Calculated properties

Cu4MgSc2Y (R-3m), neutral B at an interstitial site, 32 atoms per supercell | r²SCAN (remark: doubtful) | density of states within about 0.4 eV of the Fermi level: 0.590 states/eV per atom
Ta2V3Rh (P63/mmc) | optB88-vdW | density of states within about 0.4 eV of the Fermi level: 1.016 states/eV per atom
HfTa3C2As2 (P3m1), Pb substituting for As (next to 3 Hf and 3 Ta), 1 in 8 | HSE | density of states within about 0.4 eV of the Fermi level: 0.216 states/eV per atom
PdPt2Si4 (R-3m), neutral Si-site vacancy (6-fold site), 28 atoms per supercell | SOGGA | density of states within about 0.4 eV of the Fermi level: 0.318 states/eV per atom
BaMgCu2 (P63/mmc), Ag substituting for Cu, 1 in 16 | r²SCAN | density of states within about 0.4 eV of the Fermi level: 0.499 states/eV per atom
ordered Sr0.5Ca1.5PtCuAl4 (Cm) | GGA-PBEsol | density of states within about 0.4 eV of the Fermi level: 0.406 states/eV per atom | energy of mixing from Sr2PtCuAl4 and Ca2PtCuAl4 in the Amm2 structure: 6.226 meV/atom
AgAu4In4Pd3 (P3m1) | r²SCAN | density of states within about 0.4 eV of the Fermi level: 0.320 states/eV per atom
MnFeCo2 (P4/mmm), Ni substituting for Fe, 25% Ni | MGGAC | density of states within about 0.4 eV of the Fermi level: 0.500 states/eV per atom | spin polarisation near the Fermi level: -22.22 % | net spin moment of the cell: 35.88 μB | largest spin moment on one atom: 3.371 μB
CaIn6Pd6 (C2/m), neutral antisite Ca on the In sublattice (6-fold site), 26 atoms per supercell | r²SCAN+D3(BJ)+SOC | density of states within about 0.4 eV of the Fermi level: 0.446 states/eV per atom
LaP2Pt2Sr (P63/mmc), neutral Pt self-interstitial, 48 atoms per supercell | r²SCAN+D3(BJ)-ATM | density of states within about 0.4 eV of the Fermi level: 0.294 states/eV per atom
Ga2RuV5 (P-4m2) | r²SCAN+D3(BJ)-ATM | density of states within about 0.4 eV of the Fermi level: 0.951 states/eV per atom
NbPt6Sn (P4/mmm), neutral antisite Pt on the Nb sublattice, 32 atoms per supercell | GGA-PBEsol | density of states within about 0.4 eV of the Fermi level: 0.552 states/eV per atom